ZrAsP (No. 129) was studied in r²SCAN, where its average interband ε₂ between 800 and 2500 nm equals 16.
Y3ZnAl3Si2 (P-62m) was studied in r²SCAN, where its average interband ε₂ between 800 and 2500 nm equals 26.
Within r²SCAN, Ta2Rh2Pt (C2/m) is found to have an average interband ε₂ between 800 and 2500 nm of 52.
Ta4InC3 (No. 194) was studied in r²SCAN, where its average interband ε₂ between 800 and 2500 nm equals 23.
Within r²SCAN, Mg2TiRh5B2 (P4/mbm) is found to have an average interband ε₂ between 800 and 2500 nm of 33.
Sc3RuIn3Ge2 (No. 189) was studied in r²SCAN, where its average interband ε₂ between 800 and 2500 nm equals 19.
FePt2 (Cmcm) was studied in r²SCAN, where its average interband ε₂ between 800 and 2500 nm equals 45.
Within r²SCAN, Y3RuGa3Si2 (No. 189) is found to have an average interband ε₂ between 800 and 2500 nm of 19.
Within r²SCAN, Sc4AlC2S (No. 187) is found to have an average interband ε₂ between 800 and 2500 nm of 13.
Within r²SCAN, Y2ScAgN (No. 123) is found to have an average interband ε₂ between 800 and 2500 nm of 19.
SrSnSb (No. 63) was studied in r²SCAN+rVV10, where its average interband ε₂ between 800 and 2500 nm equals 11.
Hf3NiRh2Al3 (No. 189) was studied in r²SCAN, where its average interband ε₂ between 800 and 2500 nm equals 27.
Within r²SCAN, LaAcSn6 (No. 123) is found to have an average interband ε₂ between 800 and 2500 nm of 43.
Ti2Ni2PtCuAl2 (No. 115) was studied in r²SCAN, where its average interband ε₂ between 800 and 2500 nm equals 32.
Within r²SCAN+rVV10, LaYBiAs (No. 160) is found to have an average interband ε₂ between 800 and 2500 nm of 10.
Y6C2OS3 (No. 12) was studied in r²SCAN, where its average interband ε₂ between 800 and 2500 nm equals 1.9.